MACE-MPA-0 (machine-learned potential) predicts that MoCoPd$_2$ [P4/mmm] has a lowest zone-center optical phonon frequency (negative if imaginary) of 60.55 cm-1.
PBEsol gives 4H-GeC [P63mc] (-4.5% uniaxial strain along [0001]) a lowest zone-center optical phonon frequency (negative if imaginary) of 116.6 cm-1, a mean electronic dielectric constant ε$_∞$ of 7.861, a mean long-wavelength refractive index of 2.804 and a Δn (n$_e$ − n$_o$) of -0.069.
MACE-MPA-0 (machine-learned potential) gives Mn$_2$CuNiSe$_4$ [P-42m] a lowest zone-center optical phonon frequency (negative if imaginary) of -34.02 cm-1.
PBEsol predicts that MgY$_2$S$_3$ [P-3m1] has a lowest zone-center optical phonon frequency (negative if imaginary) of 125.0 cm-1.
PET-OMat-S (machine-learned potential) gives Lu$_2$IrCrO$_8$ [Cmmm] a lowest zone-center optical phonon frequency (negative if imaginary) of 46.19 cm-1.
PET-OMat-S (machine-learned potential) predicts that Na3MnCl5 [I4/mcm] has a lowest zone-center optical phonon frequency (negative if imaginary) of -69.54 cm-1.
vdW-DF2 gives ordered InTe$_{0.5}$Se$_{0.5}$ [P-6m2] a lowest zone-center optical phonon frequency (negative if imaginary) of 15.21 cm-1.
HISS gives zirconium dodecaboride [Fm-3m] a lowest zone-center optical phonon frequency (negative if imaginary) of 195.5 cm-1.
PET-OMat-S (machine-learned potential) predicts that Au$_3$SiTe$_4$ [I-42m] has a lowest zone-center optical phonon frequency (negative if imaginary) of 26.09 cm-1.
MACE-MPA-0 (machine-learned potential) gives ordered In$_{0.2}$Al$_{0.8}$P$_{0.8}$As$_{0.2}$ [I-4] a lowest zone-center optical phonon frequency (negative if imaginary) of 104.4 cm-1.
r²SCAN+D3(BJ) gives C$_4$H$_{10}$N$_2$S$_4$ [P2$_1$/c] (8 GPa) a lowest zone-center optical phonon frequency (negative if imaginary) of 52.28 cm-1.
MACE-MPA-0 (machine-learned potential) gives UV$_2$ [Fd-3m] (uniaxial [001] strain of +4.5%) a lowest zone-center optical phonon frequency (negative if imaginary) of 12.70 cm-1.